ωB97M-V/C-PCM//B3LYP-D4 run on the aqueous cleavage of the Si-Si bond of SiH2(OH)-SiH3 (a cluster model of silicon) by OH⁻, 3 further explicit waters, etchant at 1 mol/L, associative path (remark: this method missed its lab check; the change with temperature is unreliable) finished: log10 of the reaction rate per bond in 1/s from the Eyring equation at 80 °C with 1 M etchant = 5.6
ωB97M-V/C-PCM//B3LYP-D4 run on aqueous cleavage of the Si-N bond of SiF2-NH in the ring SiF2NH(SiH2NH)2 (a cluster model of silicon nitride) by F⁻, 3 additional explicit water molecules, 1 M etchant, associative mechanism (remark: this method missed its lab check; the change with temperature is unreliable; ωB97M-V's Si-N barriers are far below those from measured etch rates) finished: log10 of the reaction rate per bond in 1/s from the Eyring equation at 80 °C with 1 M etchant = 1.3